First-principles data

We ran HISS on a vacancy of Si in HfSiO4 (I41/amd) (net spin 1 μB at charge -3 and 0 μB at charge -4, in a metastable form at charge -3) (remark: one charge is never the lowest (negative U); an unsure charge correction; the carrier changes its orbital on the way; from an extrapolated curve; such barriers missed their lab check, and real ones can be far lower) and found that its classical hole trapping barrier from configuration-coordinate potential energy curves, defect charge -4 before capture is 0.54 eV. We ran PBEsol ΔSCF on r2SCAN geometries on an Al atom (bonded to 6 O at 1.87 to 2.09 Å; bonded to the added O; 3.3 Å into the amorphous Al2O3 from the electrode's outer plane) at interstitial O (3.5 Å into the amorphous Al2O3 from the electrode's outer plane) in a stack of Mo(110)/a-Al2O3/Mo(110) stack with 6.2 extra O atoms per nm² (remark: atoms' shifts narrowly missed their lab check; one small model of the interface; the stack has a lower, rebuilt form; includes a wider rearrangement of the stack; the shift's zero is unsure by a few tenths of an eV; the frozen core made Al's shifts 12% off in test molecules) and found that its Al 2p core-level shift (CLS) referenced to the average binding energy 3 to 5.5 Å from the metal in amorphous Al2O3 with the defect absent is -0.20 eV, its initial-state binding-energy shift ΔE_init of Al 2p w.r.t. the site average in pristine a-Al2O3 at a distance of 3 to 5.5 Å from the metal is -0.03 eV and its Al 2p ΔBE, final-state part (ref. mean line 3–5.5 Å from the metal in defect-free a-Al2O3) is -0.17 eV. We ran G0W0@r2SCAN + r2SCAN relaxation energies on a Cu interstitial defect (Cu_i) in WO3 (tungstia) (P21/c, No. 14) (remark: a lower state may be missing; less sure for a partly filled d or f shell; the host's gap is unsure; a doubtful quasiparticle; not converged with the cell's size; not checked against measurements) and found that its (2+/+) thermodynamic transition level above the valence band edge is 2.83 eV. We ran r2SCAN+rVV10 on (In, Nb)-codoped t-HfO2 (P42/nmc) with dopants on 12.5% and 12.5% of cation sites, respectively (stress-free, one quasi-random Hf24In4Nb4O64 cell) (remark: the tetragonal cell is distorted, and is tetragonal only on average) and found that its ECN of In is 5.8, its average length of bonds to In is 2.163 Å, its ECN of Hf is 6.4, its average length of bonds to Hf is 2.126 Å, its ECN of Nb is 5.1 and its average length of bonds to Nb is 1.961 Å. We ran ωB97M-V//r2SCAN+rVV10 on N2O adsorbed on the clean β-Si3N4(0001) surface (coverage 0.67 per nm², intact) (remark: not checked against measurements; the surface is metastable, as it has a lower form) and found that its adsorbate binding energy Eb (more negative = stronger binding) is -2.67 eV. When an isolated pair of neutral Ru and In atoms (lowest electronic state found, classical scattering by the repulsive part of the potential, by centre-of-mass energy) is calculated with scalar-relativistic MP2 (remark: not checked against measurements; less sure, as one determinant describes the pair poorly), the transport cross-section σtr at E = 100 eV is 5.19 Å² and the transport cross-section σtr at E = 300 eV is 3.32 Å². When wurtzite GaN with Ca on 8.33% of the cation sites and Si on 8.33% of the cation sites ((0001) film at +2% biaxial strain, one quasi-random Ga40Ca4Si4N48 cell) is calculated with r2SCAN+rVV10, the ECN of N is 3.6 and the average length of bonds to N is 1.944 Å. When Cu (copper) (Fm-3m, No. 225) (under a constant hydrostatic tension of 2 GPa, in tension along [100], other stresses relaxed, stress and strain counted from the hydrostatic state) is calculated with r2SCAN meta-GGA, the lateral strain ε_lat parallel to [010] at 1% axial extension is -0.4 %, the lateral strain ε_lat parallel to [010] at 2.5% axial extension is -1.0 %, the lateral strain ε_lat parallel to [010] at 5% axial extension is -1.8 %, the lateral strain ε_lat parallel to [010] at 7.5% axial extension is -2.6 % and the lateral strain ε_lat parallel to [010] at 10% axial extension is -3.2 %. When a C atom (bonded to H, 2 C and Ru; one of 2 alike) of intact adsorbed RuCp2 on Mo(110) (clean surface) (coverage 0.89 per nm²) is calculated with r2SCAN ΔSCF on r2SCAN+rVV10 geometries (remark: its lab check passed, but had no case like this; partly dissociated, with a bond stretched by over 18%), the C 1s core-electron binding energy (CEBE) from EF on a scale anchored to one measured line is 284.18 eV. When a free-standing (011) film of 8 cation layers cut from polar orthorhombic (Pca21) HfO2 (polar axis c, with 2 H2O taken up on each face and 1 × (H⁺ taken off on the positive face and H⁺ added on the negative face) per 37 Å² cell) is calculated with r2SCAN on r2SCAN+rVV10 geometries (remark: not checked against measurements; rough, as the bare film leaves this phase), the H2O adsorption energy per cell relative to the bare film (negative = favorable) is -5.651 eV. When Se-site N (NSe) in GeAsSe (Pnna, No. 52) is calculated with HSE06 hybrid DFT (remark: not checked against measurements), the maximum stable charge state, q_max is 1 e and the lowest charge state that is stable is -1 e. We ran HSE06 hybrid DFT on a single vacancy neighboring an O interstitial defect (V_Si–O_i) in c-elemental silicon (charge +1, spin 1/2, about C2v symmetry, nucleus: Si with 4 Si at 2.35 to 2.37 Å, 3.63 Å from the atom with the most spin, mean of 4 alike) and found that its Voronoi spin population of the atom is 0.016 electrons, its PAW-sphere s spin population of the atom is 0.002 electrons, its atomic p spin population ρp (PAW sphere) is 0.004 electrons and its d-orbital spin population in the atom's PAW sphere is 0.001 electrons. We ran HSE06 ΔSCF on a Ga atom (bonded to 4 O at 1.82 to 1.90 Å; 2.9 Å from the defect's centre; 6.9 Å into the amorphous InGaZnO4 from the interface) at an O vacancy (charge +2; 5.2 Å into the amorphous InGaZnO4 from the interface) in a stack of amorphous HfO2 on amorphous InGaZnO4 (remark: atoms' shifts narrowly missed their lab check; one small model of the interface; includes a wider rearrangement of the stack; atoms move off their sites) and found that its EB − ⟨EB⟩ for Ga 2p (average taken inside the amorphous InGaZnO4 without the defect) is -0.02 eV. We ran transition-state theory on HSE06-D3(BJ)//r2SCAN+rVV10 on the reaction SiH3* → SiH2* + H* (decomposition of an adsorbed fragment; the group's H moves to a surface Si atom that is two bonds from its site) at two neighbouring atoms of a step's edge (Si-SiH3 and bare Si) on otherwise H-covered 4H-SiC(000-1) with bilayer steps (2.62 nm² cell) (remark: r2SCAN+rVV10 missed its lab check on barriers) and found that its log10[k(1100 °C)/s⁻¹] is 11.2, its log10[k(1350 °C)/s⁻¹] is 11.5 and its log10[k(1600 °C)/s⁻¹] is 11.7. When Al-site Zr (ZrAl) in zinc-blende aluminum monophosphide (charge +1) is calculated with r2SCAN meta-GGA, the Zr off-site displacement Δr is 0.01 Å. We ran RPBE on an individual Mo atom on an uncovered NiAl(110) substrate (remark: the same calculation in r2SCAN+rVV10 missed its lab check on barriers; functionals disagree on its spin) and found that its Ed (hopping, easiest direction) is 0.422 eV and its hopping diffusion barrier E_hop along the next-easiest direction after the easiest is 0.443 eV.